Co4PtNi [P6/mmm], at 12 GPa | PBEsol+DMFT | calculated band-gap energy: 0.00 eV
Be2SnGeP4 [No. 82], biaxially strained by -1.5% in the (001) plane, cell otherwise fixed | hybrid DFT (HSE06) | calculated band-gap energy: 1.53 eV
Mg7CdO8 [No. 166], in the Mg7ZnO8 lattice | hybrid DFT (HSE06) | calculated band-gap energy: 4.39 eV
Hf2ZrInC [P4/mmm], on the lattice of Hf2TiInC | hybrid DFT (HSE06) | calculated band-gap energy: 0.00 eV
BaCd2Sb2 [No. 69] | optB88-vdW | calculated band-gap energy: 0.00 eV
In4AlP2Sb3 [No. 160] | DFT (r2SCAN) | calculated band-gap energy: 0.00 eV
Ta3Cr2 [No. 139] | DFT (LDA) | calculated band-gap energy: 0.00 eV
LaAu2Pt3 [No. 65] | DFT (LDA) | calculated band-gap energy: 0.00 eV
ScGaAlN3 [No. 44], biaxially strained by -3% in the (001) plane, cell otherwise fixed | B1WC | calculated band-gap energy: 2.64 eV
InScZnO4 [No. 160] | hybrid DFT (HSE06) | calculated band-gap energy: 3.42 eV
Zr2CO [No. 166], uniaxial [0001] strain of +1% | HISS+SOC | calculated band-gap energy: 0.00 eV
SnBrI3 [P21] | DFT (LDA) | calculated band-gap energy: 1.64 eV
Hf2TiTe6 [P-3m1], -1% biaxial strain in the (0001) plane | r2SCAN-L | calculated band-gap energy: 0.00 eV
Pb7SnSe8 [No. 123] | mBJ | calculated band-gap energy: 0.42 eV
anti-ThCr2Si2-type Gd2BiO2, (001)-plane biaxial strain: -1% | BLYP+U | calculated band-gap energy: 0.00 eV
TiNbAu [No. 164] | hybrid DFT (HSE06) | calculated band-gap energy: 0.00 eV